CH3CHI on Rh(111) with 9.9 preadsorbed F atoms per nm², A = 1.01 nm² by optB88-vdW//rev-vdW-DF2 (remark: the same calculation in rev-vdW-DF2 missed its lab check on clean surfaces; an adsorbed state may be short-lived) → formation energy (against CH4(g), HI(g) and H2(g)) 0.10 eV
CH2OH adsorbed on the (111) face of iridium with an existing adlayer of 1.9 acac/nm², 1.61 nm² cell, acac: acetylacetonate by rev-vdW-DF2 (remark: this method missed its lab check on clean surfaces) → formation energy (against CH4(g), H2O(g) and H2(g)) 0.71 eV
oxygen adatom on PF3-precovered molybdenum (110) (3.6 × 10¹⁴ PF3 per cm²), A = 1.12 nm² by optB88-vdW//rev-vdW-DF2 (remark: the same calculation in rev-vdW-DF2 missed its lab check on clean surfaces) → formation energy (against H2O(g) and H2(g)) -1.90 eV, change in adsorption energy from the clean surface (positive if weaker) 0.01 eV